Computed values

* ferroelectric LiNbO3 (space group R3c), P on Nb's site: hybrid DFT (HSE06) (remark: this charge state isn't settled) nearest-neighbor P-O distance (charge state +4) 1.52 Å, magnitude of the P displacement from its lattice site for defect charge +4 0.68 Å, nearest-neighbor P-O distance (charge state +2) 1.52 Å, magnitude of the P displacement from its lattice site for defect charge +2 0.70 Å, nearest-neighbor P-O distance (charge state 0) 1.52 Å, magnitude of the P displacement from its lattice site for defect charge 0 0.51 Å
* Ce-doped monoclinic HfO2 (P21/c) with 12.5% of the cations substituted and the dopants clustered on neighboring sites, stress-free, Hf28Ce4O64 cell: HSE06 on r2SCAN+rVV10 geometries (remark: not checked against measurements) highest occupied electronic level measured from that of the polar Pca2_1 structure, with energies lined up at the anions 0.00 eV, E_CBM − E_CBM(polar Pca21 phase), aligned at the anions 0.05 eV